Within HSE06, Hf2 O8 Si1 Sn1 (space group Cmm2) is found to have a volume of 11.1 Å³ per atom.
Within HSE06, Hg2SnSiSb4 (space group I-4) is found to have a volume of 32.4 Å³ per atom.
Within HSE06, Ni2AgGa2 (space group P-3m1) is found to have a volume of 14.7 Å³ per atom.
Within rSCAN, Mg3Y4Al (space group P4/mmm) is found to have a volume of 26.4 Å³ per atom.